First-principles data

According to r²SCAN, the YGe(210) surface (No. 62) (outermost layer Ge, subsurface Y) has a half the trace of the surface stress tensor (tensile positive) of 1.4 N/m.
At the r2SCAN+U level, the huntite-type samarium iron borate(112̄3) surface (outermost layer O, subsurface 2 O, O and Sm, from the bulk band edges) (remark: 4f levels left out) shows an ionization energy of 7.06 eV.
At the r2SCAN+rVV10 level, a self-trapped hole (STH) in MgHgTe₂ (No. 122) (remark: no self-trapped carrier was found) shows a polaron stabilization energy of 0.00 eV.
According to r²SCAN, the SrAgSF(001) surface (No. 129) (outermost layer a half-occupied layer of Ag, subsurface S) has a specific surface energy of 0.88 J m-2.